Computed values

bare Ru(0001), reaction Ru(EtCp)2 → C14H17Ru* + H* (by C-H scission; Ru(EtCp)2 = bis(ethylcyclopentadienyl)ruthenium) at a full inhibitor layer of 1,2-ethanedithiol (bound by ethanedithiol → C2H5S2* + ½ H2; 3.2 per nm²), 1.57 nm² cell | r2SCAN+rVV10 (remark: the inhibitors move aside, over an unknown barrier) | Bader charge of the reacting Ru atom at the transition state 0.13 e | Bader charge of the reacting C atom at the transition state -0.21 e | Bader charge of the reacting H atom at the transition state -0.04 e